Calculated properties

## InGaPAs [P3m1], biaxially strained by +1% in the (11-20) plane, cell otherwise fixed
PBEsol results
mean nearest-neighbour (NN) spacing: 2.446 Å
smallest first-neighbour distance of arsenic: 2.495 Å
d_max from As to its first coordination shell: 2.658 Å

## ZnCu2 [I4/mmm], on the lattice of MgCu2
PBE results
mean nearest-neighbour (NN) spacing: 2.646 Å
mean distance between the zinc site and the 14 closest atoms: 2.837 Å